{"formula": "Ti on Si's site near the interface of SiO2 on the polar faces of 4H-SiC", "case": "1.3 Å into the 4H-SiC from interface 2, the C face, (000-1), of 4H-SiC against SiO2, at a site bonded to 4 C", "xc": "HSE06", "remark": "one site in one model", "effective correlation energy U (charge 0) [eV]": 2.85}